TaNiB2 (Pnma) (element: Ni) was studied in r2SCAN, harmonic, where its 1D u$_{rms}$(Ni) at 298 K (r2SCAN) equals 0.055 Å.
CoNiBe3 (Cmcm) (element: Ni) was studied in r2SCAN, harmonic, where its 1D u$_{rms}$(Ni) at 298 K (r2SCAN) equals 0.058 Å.